{"compound": "non-crystalline ZrHfNbYOx (Zr:Hf:Nb:Y = 36:26:23:15)", "method": "r2SCAN+rVV10", "remark": "a learned potential made the glass", "Cahill-Pohl minimum thermal conductivity at 300 K [W/(m K)]": 0.99, "Cahill-Pohl minimum thermal conductivity at high temperature [W/(m K)]": 1.1, "longitudinal speed of sound [km/s]": 5.29, "transverse speed of sound [km/s]": 2.76}
{"compound": "non-crystalline Si-Y-O-N (cation ratio Si:Y = 72:28, N/(N+O) = 0.1)", "method": "r2SCAN+rVV10", "remark": "a learned potential made the glass", "Cahill-Pohl minimum thermal conductivity at 300 K [W/(m K)]": 1.1, "Cahill-Pohl minimum thermal conductivity at high temperature [W/(m K)]": 1.2, "longitudinal speed of sound [km/s]": 5.82, "transverse speed of sound [km/s]": 3.29}
{"compound": "non-crystalline hafnium tellurium oxide (Hf₀.₁Te₀.₉O₂)", "method": "r2SCAN+rVV10", "remark": "a learned potential made the glass", "Cahill-Pohl minimum thermal conductivity at 300 K [W/(m K)]": 0.59, "Cahill-Pohl minimum thermal conductivity at high temperature [W/(m K)]": 0.62, "longitudinal speed of sound [km/s]": 3.27, "transverse speed of sound [km/s]": 1.83}
{"compound": "non-crystalline HfTiO (atomic ratio Hf:Ti:O = 16.7:16.7:66.7)", "method": "r2SCAN+rVV10", "remark": "a learned potential made the glass", "Cahill-Pohl minimum thermal conductivity at 300 K [W/(m K)]": 1.0, "Cahill-Pohl minimum thermal conductivity at high temperature [W/(m K)]": 1.2, "longitudinal speed of sound [km/s]": 5.32, "transverse speed of sound [km/s]": 2.86}
{"compound": "non-crystalline TaLaSiTiOx (Ta:La:Si:Ti = 53:21:18:8)", "method": "r2SCAN+rVV10", "remark": "a learned potential made the glass", "Cahill-Pohl minimum thermal conductivity at 300 K [W/(m K)]": 0.74, "Cahill-Pohl minimum thermal conductivity at high temperature [W/(m K)]": 0.80, "longitudinal speed of sound [km/s]": 4.05, "transverse speed of sound [km/s]": 2.18}
{"compound": "non-crystalline As–Se (35 at.% As and 65 at.% Se)", "method": "r2SCAN+rVV10", "remark": "a learned potential made the glass; its conductivities tend to be high", "Cahill-Pohl minimum thermal conductivity at 300 K [W/(m K)]": 0.26, "Cahill-Pohl minimum thermal conductivity at high temperature [W/(m K)]": 0.26, "longitudinal speed of sound [km/s]": 2.17, "transverse speed of sound [km/s]": 1.14}
{"compound": "non-crystalline Si₀.₅₃₅N₀.₄₆₅:H (14 at.% H, ρ = 2.864 g/cm³)", "method": "r2SCAN+rVV10", "remark": "a learned potential made the glass", "Cahill-Pohl minimum thermal conductivity at 300 K [W/(m K)]": 1.6, "Cahill-Pohl minimum thermal conductivity at high temperature [W/(m K)]": 2.3, "longitudinal speed of sound [km/s]": 9.52, "transverse speed of sound [km/s]": 5.41}
{"compound": "non-crystalline Ge–As–Se (30 at.% Ge, 5 at.% As and 65 at.% Se)", "method": "r2SCAN+rVV10", "remark": "a learned potential made the glass; its conductivities tend to be high", "Cahill-Pohl minimum thermal conductivity at 300 K [W/(m K)]": 0.26, "Cahill-Pohl minimum thermal conductivity at high temperature [W/(m K)]": 0.26, "longitudinal speed of sound [km/s]": 2.20, "transverse speed of sound [km/s]": 1.22}